Simulation summary

O vacancy plus H close to the interface between SiO2 and a polar face of GaN, interface 2 between GaN (N face, (000-1)) and amorphous SiO2, 1.4 Å into the SiO2 by HISS (remark: one site in one model; a metastable level in HSE06; the passivant doesn't stay bonded at the defect; a nearby site is lower; a lower state of another sort isn't counted; includes a wider rearrangement of the stack; the same calculation in HSE06 missed its lab check) → +3/+2 trap level above the GaN valence band edge 2.81 eV
a Ga vacancy with added 3 H near the interface of Al2O3 on GaN(0001), 0.8 Å into the GaN from interface 1, the Ga face, (0001), of GaN against Al2O3 by HISS (remark: one site in one model; one charge is only metastable; includes a wider rearrangement of the stack; the same calculation in HSE06 missed its lab check) → +2/+1 trap level above the GaN valence band edge -0.07 eV